Task: estimate the vdW-DF3-opt2 result for Bi2Hg3S2Cl8 [C2/m].
Answer: formation energy from the elements -0.86 eV atom⁻¹

Q: What does r2SCAN0 give for CsBiGeS4 [P21/c]?
A: The calculated lowest direct bandgap is 3.89 eV.